DFT results

Ge15Si in Pm, -4.5% [010] uniaxial strain, lateral dimensions fixed; DFT (PBEsol); mean nearest-neighbour distance 2.403 Å; shortest center-to-vertex distance in the Si coordination polyhedron 2.379 Å; longest Si–neighbour distance in the first coordination sphere 2.407 Å
ZrHf2SSe5 in P3m1, [0001] axis strained uniaxially by +1%; HSE06@PBE; computed energy gap 1.17 eV
W3MoTe8, isolated sheet; PW91; IP 4.81 eV
YInGa4N6 in Cm; PET-MAD-S 1.6+D3(BJ) (machine-learned potential); formation energy from the elements -0.79 eV per atom